Computed values

According to r²SCAN, SSeZn2 in P3m1, #156 (at 2 GPa) has a relative volume change of -2.599 %.

At the r²SCAN level, CuPt-ordered AlAs2Ga (at 0.5 GPa) shows a relative volume change of -0.645 %.

According to r²SCAN, AlBN2 in P3m1 (at 6 GPa) has a relative volume change of -2.196 %.

At the r²SCAN level, Sr2RuGa in R3m (at 4.5 GPa) shows a relative volume change of -13.04 %.

At the r²SCAN level, Au2Ca2PSb in P3m1, #156 (at 4 GPa) shows a relative volume change of -6.410 %.

At the HSE level, O2RbSc in P63/mmc, #194 (at 4.5 GPa) shows a relative volume change of -3.882 %.

At the r²SCAN level, MoSnW in I4/mmm, #139 (at 3 GPa) shows a relative volume change of -1.639 %.

At the r²SCAN+D3(BJ) level, 1T-HfSe2 (at 6 GPa) shows a relative volume change of -11.42 %.

At the r²SCAN level, AgCuHgSnTe4 in I-4, #82 (at 8 GPa) shows a relative volume change of -12.08 %.

At the HSE level, Al3NP2 in P3m1, #156 (at 10 GPa) shows a relative volume change of -7.691 %.

At the r²SCAN+D3(BJ) level, SeTe2 in R3m, #160 (at 0.5 GPa) shows a relative volume change of -1.792 %.

According to r²SCAN+D3(BJ), 1T-NbTe2 in P-3m1, #164 (at 2 GPa) has a relative volume change of -5.001 %.

At the HSE level, GaMoO4F in P4/nmm (at 8 GPa) shows a relative volume change of -6.528 %.

At the r²SCAN level, CaSbSr in I4/mmm, #139 (at 6 GPa) shows a relative volume change of -12.39 %.

According to r²SCAN, As2Mg in I4122, #98 (at 3 GPa) has a relative volume change of -5.993 %.

At the r²SCAN level, Au2Nb in P6/mmm, #191 (at 12 GPa) shows a relative volume change of -5.208 %.